{"compound": "RuSi (100)/ZnWO4 (010) heterojunction", "method": "r2SCAN+rVV10 with HSE06 band edges", "valence offset (film less substrate) [eV]": 3.68, "conduction offset (film less substrate) [eV]": 0.0266}
{"compound": "MgF2 (100)/t-HfO2 (100) heterojunction, lattice match 2", "method": "r2SCAN+rVV10 with HSE06 band edges", "valence offset (film less substrate) [eV]": -3.11, "conduction offset (film less substrate) [eV]": 0.213}
{"compound": "Si (111)/cubic GaN (111)A heterojunction, lattice match 2", "method": "r2SCAN+rVV10 with HSE06 band edges", "valence offset (film less substrate) [eV]": 1.21, "conduction offset (film less substrate) [eV]": -0.678, "measured": "the interface of GaN with Si: valence band offset = 1.8 eV (in size), conduction band offset = 0.5 eV (in size)"}
{"compound": "P-4m2 CdZnTe2(100) [zincblende (110)] on P213 FeSi(110)", "method": "r2SCAN+rVV10 with HSE06 band edges", "valence offset (film less substrate) [eV]": -0.421, "conduction offset (film less substrate) [eV]": -0.347}
{"compound": "BAs (110)/GaSb (110) heterojunction", "method": "r2SCAN+rVV10 with HSE06 band edges", "valence offset (film less substrate) [eV]": -0.332, "conduction offset (film less substrate) [eV]": 0.808}
{"compound": "CuInSe2 (103)/AgInSe2 (101) heterojunction", "method": "r2SCAN+rVV10 with HSE06 band edges", "valence offset (film less substrate) [eV]": 0.413, "conduction offset (film less substrate) [eV]": 0.272}
{"compound": "PbZrO3 (011)/hexagonal MoTe2 (0001) heterojunction", "method": "r2SCAN+rVV10 with HSE06 band edges", "valence offset (film less substrate) [eV]": -1.58, "conduction offset (film less substrate) [eV]": 0.748}
{"compound": "P4/nmm AgLaOS(001) on P43212 Cu2S(101), fit 2", "method": "r2SCAN+rVV10 with HSE06 band edges", "valence offset (film less substrate) [eV]": -0.0633, "conduction offset (film less substrate) [eV]": 1.01}